Calculated properties

bare W(110), surface W atom (bonded to 10 W, and to In of the adsorbate; level with the adsorbate-free surface's top heavy atom; one of 3 alike) beside reacted InCl3 (split into In (on W) and 3 × Cl (on W)), coverage 0.88 per nm²; r2SCAN+rVV10 (remark: other products may be lower); shortest W–W bond length 2.65 Å; largest bond length d(W–W) 3.25 Å; r(W_surf–In_ads) 2.80 Å